Calculated properties

crystal	case	functional	remark	energy to release H to an interstitial site 2.1 Å into amorphous Al2O3, Fermi level at mid-gap of amorphous Al2O3 [eV]
V_O + H near the interface of a-Al2O3 on a-SiO2	a-Al2O3 side of interface 1, d = 2.1 Å	DFT-HSE06	one site in one model; an unsure charge correction; a lower structure may be missing; not checked against measurements	0.18